1. nitrided SiO2 on 4H-SiC(11-20), mean line of the regular Si atoms inside the 4H-SiC in a stack: PBEsol ΔSCF on HSE06 geometries (remark: one small model of the interface) binding-energy separation between the Si 2p core level and the 4H-SiC VBM (calibrated with one measured line) 99.83 eV
2. reaction Mo(N(CH3)2)* + O* → Mo(CH3NCH2)* + OH* on Mo(321): rev-vdW-DF2 (remark: this method puts whole depositions too far uphill) reaction energy for separately adsorbed reactants and products 0.04 eV
3. theta-TaN [P-6m2, no. 187]: r2SCAN (remark: not checked against measurements) areal ballistic conductance for transport normal to the (0001) plane 0.0231 ×10¹⁵ S/m², areal ballistic conductance for transport normal to the (10-10) plane 0.0347 ×10¹⁵ S/m², areal ballistic conductance for transport normal to the (11-20) plane 0.0347 ×10¹⁵ S/m², areal ballistic conductance for transport normal to the (10-11) plane 0.0305 ×10¹⁵ S/m², orientation-averaged ballistic conductance per unit area 0.0313 ×10¹⁵ S/m²
4. Ga-Y co-doped wurtzite AlN with 16.7% Ga and 16.7% Y on the cation sites, zero pressure, one Al<sub>32</sub>Ga<sub>8</sub>Y<sub>8</sub>N<sub>48</sub> SQS: HSE06 (remark: this method missed its lab check) calculated electronic band gap (counting any defect levels) 4.15 eV